Simulation summary

A sheet of TaPtS4 (+1.5% biaxial strain in its plane) was studied in PBE (remark: without LO-TO splitting), where its ω_max(Γ) equals 325 cm-1.